Compound & Space group & Theory & Energy of formation [eV/atom] \\
\hline
Heusler MnRh$_2$Si & - & DFT-PBEsol & -0.57 \\
Cu1 Ir1 & R$\bar{3}$m & optB88-vdW & 0.09 \\
Ge6 O8 Si1 & F$\bar{4}$3m & DFT-r2SCAN & -1.56 \\
ScPtP & F-43m & WC & -1.15 \\